Simulation summary

- huanghoite-(Ce) (BaCe(CO3)2F): r2SCAN+U rms displacement along one axis at 298 K (Ba) 0.126 Å, rms displacement along one axis at 298 K (Ce) 0.082 Å, rms displacement along one axis at 298 K (C) 0.086 Å, rms displacement along one axis at 298 K (O) 0.113 Å, rms displacement along one axis at 298 K (F) 0.183 Å
- silver indium gallium oxide Ag2InGaO4 (P-3m1): r2SCAN rms displacement along one axis at 298 K (Ag) 0.104 Å, rms displacement along one axis at 298 K (In) 0.073 Å, rms displacement along one axis at 298 K (Ga) 0.075 Å, rms displacement along one axis at 298 K (O) 0.081 Å